DFT results

With HSE06@PBE, we obtain for K2PtH4 [I4/mmm] a calculated smallest direct gap of 3.857 eV.
With HSE06@PBE, we obtain for triclinic Li₂BiAsF₁₂ [P-1, No. 2] (+1% uniaxial strain along [001], other dimensions held) a calculated smallest direct gap of 4.894 eV.
With r2SCAN, we obtain for a 2D sheet of CdF₂ (cadmium fluoride) (+1% biaxial strain in its plane) a calculated smallest direct gap of 4.560 eV.
Calculations on zincblende zinc sulfide [F-43m, No. 216] with r2SCAN yield a calculated smallest direct gap of 2.720 eV. Measurements on it find a band gap of 3.68 eV (zinc blende, direct, bulk).